Simulation summary

formula; space group; system; functional; remark; result
triclinic C₁₂H₁₂Br₂CdN₂O₂; P-1; self-localized electron; r2SCAN+rVV10; the carrier may be free; "energy gain upon self-trapping 0.19 eV; Ec − Et 0.58 eV; lattice deformation energy 0.39 eV"
triclinic Na₂HfSi₂O₇; P-1; F_O defect, 2i position, fractional coordinates 0.39, 0.37, 0.66; r2SCAN with HSE06 band edges; -; "(+1/-1) transition level above the valence band 5.18 eV; (+1/-1) transition level below the conduction band 1.30 eV"
trigonal Mg₂Ga₂SeS₄; P-3m1; Zn_Ga defect, in the growth environment that most promotes this defect; r2SCAN+rVV10 with HSE06 band edges; -; "formation energy in the 0 charge state with the Fermi level at the valence band maximum 0.32 eV; formation energy in the -1 charge state with the Fermi level at the valence band maximum 0.48 eV"
kesterite AgCuZnSnSe₄; -; N_Se defect, in the growth environment that most promotes this defect; r2SCAN+rVV10 with HSE06 band edges; -; defect formation energy E^f for a mid-gap Fermi level 3.21 eV
Hf₀.₇₆₂Mo₀.₂₃₈S₂; P-3m1; random substitutional alloy; r2SCAN+rVV10; -; enthalpy of formation -1.51 eV atom⁻¹
tetragonal Hf₅AlSn₂(110) surface; I4/mcm; outermost layer 2 Hf, subsurface Sn; r²SCAN; -; electron work function 3.87 eV
monoclinic hafnium zirconate (HfZrO₄); P2₁; Ce_Zr defect, in the growth environment that most promotes this defect; r2SCAN with HSE06 band edges; -; "formation energy in the 0 charge state with the Fermi level at the valence band maximum 0.61 eV; formation energy in the -1 charge state with the Fermi level at the valence band maximum 4.27 eV; formation energy in the -2 charge state with the Fermi level at the valence band maximum 10.10 eV"
clinoenstatite (magnesium metasilicate); P2₁/c; Li_Mg defect, at (0.24, 0.01, 0.46) on a 4e lattice site; r2SCAN with HSE06 band edges; further charges may be stable; "ZPL of the conduction-band-to-defect transition (initial charge state 0) 4.66 eV; reorganisation energy λ for electron capture by a centre of charge 0 1.41 eV; average phonon energy ⟨ħω⟩ for electron trapping at a defect of charge 0 85 meV; lower bound to the Huang-Rhys S factor for electron capture at a centre in charge state 0 16.7; classical energy barrier to non-radiative electron capture by the defect in charge state 0 1.86 eV; Eem (radiative e⁻ capture, initial charge 0) 3.25 eV"
tetragonal ErZnAsO(001) surface; P4/nmm; outermost layer a half layer of Zn, subsurface As, from the bulk band edges; r²SCAN; 4f levels left out; valence band maximum below the vacuum level 4.83 eV
wurtzite gallium(III) nitride; -; Si_Ga-Fᵢ complex; HSE; F_i can rearrange into a lower defect; "Eb (energy cost of separating the pair) for Fermi energy at mid-gap 0.48 eV; Eb (energy cost of separating the pair) for Fermi energy at the conduction band edge 0.48 eV; Eb (energy cost of separating the pair) for neutral pair from neutral constituents 3.01 eV"
orthorhombic niobyl phosphate (NbO(PO₄)); Pna2₁; v_O⁰ defect, lattice site 4a (0.12 0.34 0.71), μ_O at the O-rich limit; r²SCAN; -; formation energy E_f 4.63 eV
MgIr3Si7; R-3c; (0001) surface, ending in half a plane of Mg over 3 Si; r²SCAN; -; direction-averaged surface stress (tensile positive) 0.4 N/m
BaTiO3; Amm2; Cl on O's site, site 4e at 0.5 0.24 0.27; DD-RSH-CAM; "further charges may be stable; By its imaginary polar vibration the perfect crystal would distort at 0 K, and these numbers are for the undistorted form"; full width at half maximum of the emission band at room temperature for hole capture at charge 0 0.78 eV
tetragonal Ba₃InSe₄Cl(110) surface; I4/mcm; outermost layer a half layer of Ba₂Cl₂, subsurface 2 Se, from the bulk band edges; r2SCAN+rVV10; -; valence band maximum below the vacuum level 5.43 eV
orthorhombic tellurium(IV) fluoride (TeF₄); P2₁2₁2₁; (102)-oriented surface, outermost layer a half layer of F, subsurface F (out of Te₂F₃), Te (out of Te₂F₃), F, a half layer of F and F, from the bulk band edges; r2SCAN+rVV10; -; E_vac − E_CBM 3.87 eV
MgBe2N2; P-3m1; (10-12) surface, ending in half a plane of Mg over Be, from the bulk band edges; HSE; -; E_vac − E_CBM -1.43 eV
Ca₀.₅Sr₀.₅Ni₄O₈; R-3m; random substitutional alloy; r2SCAN+U; -; "alloy mixing energy E_mix 2.5 meV atom⁻¹; interaction parameter Ω 0.130 eV per shared site; total spin moment per atom 0.00 μ_B/atom; density ρ 4.41 g/cc; (V − V_Vegard)/V_Vegard 0.0 %"
rhombohedral CdAl₄P₄Se; R3m; v_Cd⁰ defect, μ_Cd at the Cd-rich limit; r²SCAN; -; unrelaxed E_form 3.26 eV
monoclinic Mg₂Sn₂As₃P; C2; v_As defect, Wyckoff position 2a at (0, 0.26, 0), chemical potentials most favourable to the defect; r2SCAN+rVV10 with HSE06 band edges; -; "formation energy in the +1 charge state with the Fermi level at the valence band maximum 1.41 eV; formation energy in the 0 charge state with the Fermi level at the valence band maximum 1.93 eV; formation energy in the -1 charge state with the Fermi level at the valence band maximum 2.71 eV"
Sr2CaPd4Sb3; P-4m2; (112) surface, ending in Sb over Pd; r²SCAN; -; E_surf 0.69 J/m2
Fe₃B₀.₅C₀.₅; Pnma; random substitutional alloy; r²SCAN; -; "alloy mixing energy E_mix 8.7 meV atom⁻¹; interaction parameter Ω 0.139 eV per shared site; total spin moment per atom 1.79 μ_B/atom; density ρ 7.59 g/cc; (V − V_Vegard)/V_Vegard 0.1 %"
monoclinic Ba₂LaNbO₆; C2/m; v_Nb⁰ defect, μ_Nb at the Nb-rich limit; r²SCAN; -; formation energy E_f 15.64 eV
VNiGe; Pnma; (001) surface, ending in V over Ge; r²SCAN; -; E_surf 2.17 J/m2
trigonal copper barium tin sulfide (BaCu₂SnS₄); P3₁21; v_Ba defect; r2SCAN with HSE06 band edges; further charges may be stable; "number of unpaired electrons in the -1 charge state 1; number of unpaired electrons in the -2 charge state 0.00"